Simulation summary

TlFePuO6 (#15) / r2SCAN+U / Tl 6s electron count per atom (filled states): 0.8 / normalized first moment of the occupied Tl 6s projected density of states about the VBM: -5.56 eV / Tl 6p electron count per atom (filled states): 0.6 / normalized first moment of the occupied Tl 6p projected density of states about the VBM: -3.64 eV / Fe 3d electron count per atom (filled states): 5.6 / normalized first moment of the occupied Fe 3d projected density of states about the VBM: -5.82 eV
Ti2CrB6 (#191) / r2SCAN meta-GGA / Ti 3d electron count per atom (filled states): 2.9 / barycentre of the filled part of the Ti 3d band referenced to the Fermi energy: -3.30 eV / Cr 3d electron count per atom (filled states): 5.0 / barycentre of the filled part of the Cr 3d band referenced to the Fermi energy: -2.71 eV / B 2p electron count per atom (filled states): 2.6 / barycentre of the filled part of the B 2p band referenced to the Fermi energy: -5.43 eV
Y2Sc4Au3C3 (#15) / r2SCAN meta-GGA / Y 4d electron count per atom (filled states): 2.0 / Sc 3d electron count per atom (filled states): 1.8 / Au 5d electron count per atom (filled states): 9.7 / barycentre of the filled part of the Au 5d band referenced to the Fermi energy: -5.06 eV / C 2p electron count per atom (filled states): 3.5 / barycentre of the filled part of the C 2p band referenced to the Fermi energy: -2.22 eV
Tl2BiInI6 (#146) / r2SCAN+rVV10 / Tl 6s electron count per atom (filled states): 2.0 / normalized first moment of the occupied Tl 6s projected density of states about the VBM: -5.10 eV / Tl 6p electron count per atom (filled states): 0.9 / Bi 6s electron count per atom (filled states): 2.0 / normalized first moment of the occupied Bi 6s projected density of states about the VBM: -11.39 eV / Bi 6p electron count per atom (filled states): 2.3
SrPd2Sn2 (#12) / r2SCAN meta-GGA / Pd 4d electron count per atom (filled states): 9.4 / barycentre of the filled part of the Pd 4d band referenced to the Fermi energy: -3.19 eV / Sn 5s electron count per atom (filled states): 1.5 / barycentre of the filled part of the Sn 5s band referenced to the Fermi energy: -7.49 eV / Sn 5p electron count per atom (filled states): 2.9 / barycentre of the filled part of the Sn 5p band referenced to the Fermi energy: -2.76 eV
Pd8SnAs2 (#12) / r2SCAN meta-GGA / As 4s electron count per atom (filled states): 1.6 / barycentre of the filled part of the As 4s band referenced to the Fermi energy: -12.15 eV / As 4p electron count per atom (filled states): 3.4 / barycentre of the filled part of the As 4p band referenced to the Fermi energy: -4.98 eV
K2MgGeTe4 (#121) / r2SCAN+rVV10 / K 3p electron count per atom (filled states): 6.0 / normalized first moment of the occupied K 3p projected density of states about the VBM: -13.72 eV / Ge 4s electron count per atom (filled states): 1.4 / normalized first moment of the occupied Ge 4s projected density of states about the VBM: -8.75 eV / Ge 4p electron count per atom (filled states): 2.5 / Te 5s electron count per atom (filled states): 1.8
InNb3O9 (#4) / r2SCAN meta-GGA / O 2p electron count per atom (filled states): 4.8 / normalized first moment of the occupied O 2p projected density of states about the VBM: -2.00 eV
Au4GaGe (#10) / r2SCAN meta-GGA / Au 5d electron count per atom (filled states): 9.6 / barycentre of the filled part of the Au 5d band referenced to the Fermi energy: -4.70 eV / Ga 4s electron count per atom (filled states): 1.4 / barycentre of the filled part of the Ga 4s band referenced to the Fermi energy: -6.41 eV / Ga 4p electron count per atom (filled states): 2.3 / barycentre of the filled part of the Ga 4p band referenced to the Fermi energy: -4.12 eV
CaPdAu3 (Cmcm) / r2SCAN meta-GGA / Pd 4d electron count per atom (filled states): 9.5 / barycentre of the filled part of the Pd 4d band referenced to the Fermi energy: -2.58 eV / Au 5d electron count per atom (filled states): 9.8 / barycentre of the filled part of the Au 5d band referenced to the Fermi energy: -4.37 eV
C16H36Cu2F12N6O4P2 (#2) / r2SCAN+rVV10 / N 2p electron count per atom (filled states): 3.8 / normalized first moment of the occupied N 2p projected density of states about the VBM: -6.06 eV / H 1s electron count per atom (filled states): 0.6 / normalized first moment of the occupied H 1s projected density of states about the VBM: -6.05 eV / Cu 3d electron count per atom (filled states): 9.3 / normalized first moment of the occupied Cu 3d projected density of states about the VBM: -2.24 eV
YZr2Ga4 (#139) / r2SCAN meta-GGA / Y 4d electron count per atom (filled states): 2.0 / barycentre of the filled part of the Y 4d band referenced to the Fermi energy: -1.73 eV / Zr 4d electron count per atom (filled states): 3.1 / barycentre of the filled part of the Zr 4d band referenced to the Fermi energy: -1.73 eV / Ga 4s electron count per atom (filled states): 1.1 / barycentre of the filled part of the Ga 4s band referenced to the Fermi energy: -6.53 eV
AuIn2 (#12) / r2SCAN meta-GGA / Au 5d electron count per atom (filled states): 9.6 / barycentre of the filled part of the Au 5d band referenced to the Fermi energy: -5.15 eV / In 5s electron count per atom (filled states): 1.3 / barycentre of the filled part of the In 5s band referenced to the Fermi energy: -5.14 eV / In 5p electron count per atom (filled states): 1.9 / barycentre of the filled part of the In 5p band referenced to the Fermi energy: -3.60 eV
LiPd6Si4 (#187) / r2SCAN meta-GGA / Pd 4d electron count per atom (filled states): 9.3 / barycentre of the filled part of the Pd 4d band referenced to the Fermi energy: -4.23 eV / Si 3p electron count per atom (filled states): 2.8 / barycentre of the filled part of the Si 3p band referenced to the Fermi energy: -4.29 eV
Rb3NaCe2Te6 (#12) / r2SCAN+rVV10 / Rb 4p electron count per atom (filled states): 6.0 / normalized first moment of the occupied Rb 4p projected density of states about the VBM: -10.65 eV / Ce 5d electron count per atom (filled states): 2.1 / Ce 4f electron count per atom (filled states): 1.1 / normalized first moment of the occupied Ce 4f projected density of states about the VBM: -0.34 eV / Te 5s electron count per atom (filled states): 1.7
LaZn2P2 (#164) / r2SCAN meta-GGA / P 3p electron count per atom (filled states): 4.3 / barycentre of the filled part of the P 3p band referenced to the Fermi energy: -3.96 eV
Sc12C5N (#12) / r2SCAN meta-GGA / Sc 3d electron count per atom (filled states): 1.7 / barycentre of the filled part of the Sc 3d band referenced to the Fermi energy: -1.92 eV / C 2p electron count per atom (filled states): 3.5 / barycentre of the filled part of the C 2p band referenced to the Fermi energy: -2.38 eV / N 2p electron count per atom (filled states): 4.3 / barycentre of the filled part of the N 2p band referenced to the Fermi energy: -3.94 eV
Ba2CuAu6In (#12) / r2SCAN meta-GGA / Ba 5p electron count per atom (filled states): 6.0 / barycentre of the filled part of the Ba 5p band referenced to the Fermi energy: -14.18 eV / Cu 3d electron count per atom (filled states): 9.8 / barycentre of the filled part of the Cu 3d band referenced to the Fermi energy: -2.68 eV / Au 5d electron count per atom (filled states): 9.8 / barycentre of the filled part of the Au 5d band referenced to the Fermi energy: -4.50 eV
Sr2OsN4 (#11) / r2SCAN meta-GGA / Os 5d electron count per atom (filled states): 4.9 / normalized first moment of the occupied Os 5d projected density of states about the VBM: -4.86 eV / N 2p electron count per atom (filled states): 4.2 / normalized first moment of the occupied N 2p projected density of states about the VBM: -2.01 eV
Na4PuO4(OH)3·2H2O (#2) / r2SCAN+U / H 1s electron count per atom (filled states): 0.3 / normalized first moment of the occupied H 1s projected density of states about the VBM: -5.72 eV
Tl2SrPuSe4 (P2/m) / r2SCAN+rVV10 / Tl 6s electron count per atom (filled states): 1.9 / normalized first moment of the occupied Tl 6s projected density of states about the VBM: -4.49 eV / Tl 6p electron count per atom (filled states): 0.9 / Pu 6d electron count per atom (filled states): 2.3 / Pu 5f electron count per atom (filled states): 5.1 / normalized first moment of the occupied Pu 5f projected density of states about the VBM: -1.61 eV
RbCmW2O8 (#15) / r2SCAN meta-GGA / Rb 4p electron count per atom (filled states): 6.0 / normalized first moment of the occupied Rb 4p projected density of states about the VBM: -8.80 eV / per-atom curium 6d orbital population (occupied states): 1.1 / occupied Cm 6d band center relative to the VBM: -3.26 eV / per-atom curium 5f orbital population (occupied states): 7.1 / occupied Cm 5f band center relative to the VBM: -0.45 eV
C16H15F6N2P (P-1) / r2SCAN+rVV10 / C 2p electron count per atom (filled states): 2.8 / normalized first moment of the occupied C 2p projected density of states about the VBM: -4.34 eV / H 1s electron count per atom (filled states): 0.7 / normalized first moment of the occupied H 1s projected density of states about the VBM: -5.55 eV / P 3p electron count per atom (filled states): 0.8 / normalized first moment of the occupied P 3p projected density of states about the VBM: -7.75 eV
Pt9AuGa2 (P4/mmm) / r2SCAN meta-GGA / Pt 5d electron count per atom (filled states): 9.0 / barycentre of the filled part of the Pt 5d band referenced to the Fermi energy: -3.33 eV / Au 5d electron count per atom (filled states): 9.6 / barycentre of the filled part of the Au 5d band referenced to the Fermi energy: -4.37 eV / Ga 4s electron count per atom (filled states): 1.2 / barycentre of the filled part of the Ga 4s band referenced to the Fermi energy: -7.30 eV